{"formula": "clean RuO2(110)", "case": "ordered monolayer of the carboxylic acid C19H38O2 (R-COOH → RCOO* + H*, R = octadecyl, H* on a surface anion)", "xc": "optB88-vdW on rev-vdW-DF2 geometries", "remark": "this kind of calculation missed its lab check; r2SCAN+rVV10's magnetism here may be an artefact; at one density or more, not every molecule is bonded to the surface; at one density or more, protons moved, so the layer isn't quite the equation's product; at one density or more, without spin, though the layer may be magnetic", "grafting density giving the lowest per-molecule energy (of 2.55, 3.4 and 5.1) [molecules/nm²]": 2.55}
{"formula": "IrAl3", "sg": "P6_3/mmc, hexagonal", "case": "Na3As-type structure, in shear on (01-10) along [2-1-10], other stresses relaxed", "xc": "DFT-r2SCAN", "strain normal to the shear plane at 21% shear strain [%]": -0.6, "strain normal to the shear plane at 21.9% shear strain [%]": -0.6}
{"formula": "an N vacancy with added H near the interface of SiO2 on the polar faces of GaN", "case": "1.3 Å into the GaN from interface 1, the Ga face, (0001), of GaN against SiO2", "xc": "DFT-r2SCAN", "remark": "one site in one model; a metastable level in HSE06; includes a wider rearrangement of the stack; its depth differs with its charge; the same calculation in HSE06 missed its lab check", "trap energy E_T − E_V for the +2/+1 transition, with respect to the GaN valence band [eV]": 1.97, "trap energy E_T − E_V for the +1/0 transition, with respect to the GaN valence band [eV]": 0.80}
{"formula": "(0001) face of 4H-SiC fully covered with OH, one on each surface Si atom", "case": "ordered monolayer of the aminosilane C16H21NSi (O-H* + R-SiMe2(NMe2) → O-SiMe2R* + HNMe2, R = biphenyl-4-yl), 3.05 molecules per nm², 2 per cell", "xc": "rev-vdW-DF2", "remark": "on the hexagonally stacked one of this polytype's two terraces", "average number of bonds formed with the substrate [per molecule]": 1, "average Si–O bond length (molecule–surface) [Å]": 1.69}
{"formula": "monoclinic zirconia", "case": "Nb–N complex (NbZr–NO), in its lowest form at each charge", "xc": "DFT-HSE06", "remark": "the pair may not be bound; the supercell may bias an open shell's anisotropy; not checked against measurements", "strain derivative of the defect formation energy, dE_f/dε, for biaxial tension in the (001) plane, q = -2, E_F at the VBM [meV/%]": -132, "first derivative of the defect formation energy with respect to tensile strain, [100] uniaxial stress, q = -2, Fermi level pinned at the top of the valence band [meV/%]": -99}
{"formula": "IGZO", "sg": "P2/m, monoclinic", "case": "Zn–W complex (ZnGa–WIn), Ga and Zn ordered in rows, charge 0, spin 1, on the In site with 6 O at a mean 2.19 Å, about Cs symmetry, nucleus: In with 6 O at 2.14 to 2.24 Å, 3.34 Å from the atom with the most spin, mean of 2 alike", "xc": "DFT-HSE06", "remark": "sensitive to the k-mesh", "¹¹⁵In nuclear quadrupole coupling constant [MHz]": 154, "electric field gradient asymmetry parameter": 0.61, "∫(ρ↑ − ρ↓) dV over the atom's Voronoi cell [electrons]": 0.017, "spin-up minus spin-down s occupation in the atom's PAW sphere [electrons]": 0.016, "p contribution to the site's PAW-sphere spin magnetisation [electrons]": 0.004, "d-orbital spin population in the atom's PAW sphere [electrons]": 0.001}
{"formula": "SiMe3(NMe2) adsorbed on fluorinated bixbyite Y2O3(111), with 9.3 F per nm²", "case": "coverage 0.52 per nm², intact", "xc": "r2SCAN+rVV10", "remark": "one of several forms of this termination", "net charge of the adsorbed species by Bader partitioning [e]": 0.06, "vacuum level shift upon adsorption [eV]": -0.48}
{"formula": "a-GaZnO (Ga:Zn = 1:1)", "case": "Zn atom (bonded to 4 O at 1.88 to 2.21 Å), defect-free, quenched sample 3", "xc": "HSE06 on r2SCAN geometries", "remark": "such values missed their lab check; a learned potential made the glass", "QCC C_Q for Zn-67 [MHz]": -39.6}
{"formula": "amorphous In-Zn oxide (In:Zn = 5:1)", "case": "In atom (bonded to 5 O; 2.62 Å from the defect) at an O vacancy holding two H (charge +2; as one H on metal and a hydroxyl; the missing O was bonded to 3 In; nearest metals In at 1.9 Å, In at 2.2 Å, In at 2.7 Å, In at 3.1 Å and In at 3.3 Å)", "xc": "LAK on r2SCAN geometries", "remark": "such values missed their lab check, which had only other elements; a learned potential made the glass", "indium-115 quadrupolar coupling C_Q [MHz]": 251}
{"formula": "Ru(0001) surface with a (2×2) overlayer of O in hcp hollows at 0.25 ML coverage", "case": "band of the C-H stretch of CH3 bonded to Al and Ru (the higher in wavenumber of 2 such; one mode per cell) at the reacting site after the step AlMe3 → AlMe2* + Me*, 1.0 nm² cell", "xc": "rev-vdW-DF2", "remark": "such values missed their lab check in r2SCAN+rVV10; the product may have lower forms", "harmonic vibrational frequency [cm-1]": 2911}
{"formula": "2H-aluminum nitride", "case": "Zr–S complex (ZrAl–SN), charge 0, spin 1, about C3v symmetry, nucleus: Al with 3 N at 1.85 to 1.87 Å and 1 S at 2.19 Å, 3.77 Å from the atom with the most spin, mean of 3 alike", "xc": "DD-PBE0 on HSE06 geometries", "remark": "the isotropic part lacks core polarization", "isotropic component of the aluminum-27 hyperfine interaction [MHz]": 17.6, "²⁷Al anisotropic hyperfine constant b (A∥ = a + 2b) [MHz]": 1.48}
{"formula": "sinoite (disilicon dinitride oxide)", "case": "Mn at the Si position (MnSi), charge 0, spin 3/2, about C1 symmetry, nucleus: Si with 1 O at 1.62 Å and 3 N at 1.71 to 1.73 Å, 3.03 Å from the atom with the most spin", "xc": "PBEsol on HSE06 geometries", "remark": "the isotropic part lacks core polarization", "isotropic hyperfine interaction with the ²⁹Si nucleus [MHz]": -7.00, "axial component b of the ²⁹Si hyperfine tensor (A∥ = a + 2b) [MHz]": -0.93}